Calculated properties

[HSE06] Sr2Bi3 in Pnna, orthorhombic: N(E) within ~0.4 eV of E_F = 0.264 states/eV per atom
[r2SCAN] ScPdGa4 in P21/m: N(E) within ~0.4 eV of E_F = 0.272 states/eV per atom